First-principles data

r²SCAN gives LiMn2CuAs2 in P42/nmc a hole effective mass in the heaviest direction of 7.42 m₀, a VB1–VB2 splitting at the VBM of 0.00 eV, a smallest vertical gap to the next band up among states near the conduction band edge of 0.00 eV, a smallest separation ΔE_min to the next band for near-edge hole states of 0.00 eV, an energy of the lowest opposite-spin conduction state above the conduction band minimum of 0.00 eV and an energy separation between the VBM and the opposite-spin valence band edge of 0.00 eV.